At the PBEsol level, Nb6InSb [Pm-3, no. 200] shows a formation energy from the elements of -0.2 eV atom⁻¹.
At the r2SCAN+rVV10 level, PdAu2Te6 [P-31m, no. 162] shows a formation energy from the elements of -0.2 eV atom⁻¹.
At the r2SCANh level, La2(N3)NF2 [C2/m, no. 12] shows a formation energy from the elements of -1.9 eV atom⁻¹.
At the PBEsol level, MgGe [P4/mmm, no. 123] shows a formation energy from the elements of -0.1 eV atom⁻¹.